First-principles data

When MoPt (P-6m2, hexagonal) (on the lattice of MoRu) is calculated with optB88-vdW, the in-plane ρλ product is 6.114 10⁻¹⁶ Ω m² and the c-axis resistivity scaling figure of merit (ρ_0λ) is 6.112 10⁻¹⁶ Ω m².

When AgCu (R-3m, rhombohedral) is calculated with WC, the in-plane ρλ product is 7.653 10⁻¹⁶ Ω m² and the c-axis resistivity scaling figure of merit (ρ_0λ) is 7.900 10⁻¹⁶ Ω m².

We ran LDA on titanium nitride (+2.4% biaxial strain in the (111) plane) and found that its in-plane ρλ product is 6.191 10⁻¹⁶ Ω m², its c-axis resistivity scaling figure of merit (ρ_0λ) is 5.709 10⁻¹⁶ Ω m², its total energy per atom referenced to zero strain is 19.06 meV per atom and its mean in-plane normal stress in the tension-positive convention is 13.79 GPa.

We ran r2SCAN on Ir2CuAl (P4mm, tetragonal) and found that its in-plane ρλ product is 6.527 10⁻¹⁶ Ω m² and its c-axis resistivity scaling figure of merit (ρ_0λ) is 43.47 10⁻¹⁶ Ω m².

When VPdSi2 (P4/mmm, tetragonal) is calculated with PBEsol, the in-plane ρλ product is 7.230 10⁻¹⁶ Ω m² and the c-axis resistivity scaling figure of merit (ρ_0λ) is 10.02 10⁻¹⁶ Ω m².

When V3Sn (P4/mmm, tetragonal) is calculated with PBEsol, the in-plane ρλ product is 13.07 10⁻¹⁶ Ω m² and the c-axis resistivity scaling figure of merit (ρ_0λ) is 15.05 10⁻¹⁶ Ω m².

We ran PBEsol on LaZnGa (P4/nmm) and found that its in-plane ρλ product is 15.45 10⁻¹⁶ Ω m², its c-axis resistivity scaling figure of merit (ρ_0λ) is 42.94 10⁻¹⁶ Ω m², its ν_VRH is 0.267, its polycrystalline longitudinal sound velocity is 3.758 km s⁻¹, its shear sound speed (polycrystalline) is 2.119 km s⁻¹ and its Debye temperature Θ_D from the average sound velocity is 247.9 K.

We ran r2SCAN on BaCuZnIn (R3m, rhombohedral) (on the lattice of BaPtZnIn) and found that its in-plane ρλ product is 14.81 10⁻¹⁶ Ω m² and its c-axis resistivity scaling figure of merit (ρ_0λ) is 21.38 10⁻¹⁶ Ω m².

We ran r2SCAN on NiCu2Al (I4/mmm, tetragonal) and found that its in-plane ρλ product is 7.487 10⁻¹⁶ Ω m² and its c-axis resistivity scaling figure of merit (ρ_0λ) is 6.492 10⁻¹⁶ Ω m².

We ran PBEsol on LaTiPd2 (P4/mmm, tetragonal) and found that its in-plane ρλ product is 8.404 10⁻¹⁶ Ω m² and its c-axis resistivity scaling figure of merit (ρ_0λ) is 18.00 10⁻¹⁶ Ω m².

When Hf3NbAl2 (P-3m1, trigonal) is calculated with PBEsol, the in-plane ρλ product is 16.73 10⁻¹⁶ Ω m², the c-axis resistivity scaling figure of merit (ρ_0λ) is 11.14 10⁻¹⁶ Ω m², the ν_VRH is 0.296, the polycrystalline longitudinal sound velocity is 4.546 km s⁻¹, the shear sound speed (polycrystalline) is 2.445 km s⁻¹ and the Debye temperature Θ_D from the average sound velocity is 306.6 K.

We ran r2SCAN on HfZrMoRh (P4mm, tetragonal) and found that its in-plane ρλ product is 10.70 10⁻¹⁶ Ω m² and its c-axis resistivity scaling figure of merit (ρ_0λ) is 13.82 10⁻¹⁶ Ω m².